HSEsol gives Gd₃S₂F₄ (space group No. 139) (-1.5% uniaxial strain along [001]) a density of states within about 0.2 eV of the Fermi level of 0.172 states/eV per atom, a spin polarisation near the Fermi level of 57.02 %, a largest spin moment on one atom of 7.022 μB, an energy relative to the unstrained cell of 1.394 meV/atom and a uniaxial stress, positive in tension of -1.921 GPa.

LDA predicts that YScSe (space group No. 129) (-1.6% biaxial strain in the (001) plane) has a density of states within about 0.2 eV of the Fermi level of 0.811 states/eV per atom.